Computed values

At the r²SCAN level, Na2LiGaF6 [P21/c] shows a hole mass (at 10° from c) of 8.4 m_e, a hole mass (along b) of 22 m_e and a hole mass (at 10° from the normal to the bc plane) of 39 m_e.
According to r²SCAN, TaCoRuCu [Pmmm] has a sizes of spin moments (with spin-orbit coupling, Co) of 1.42 μB.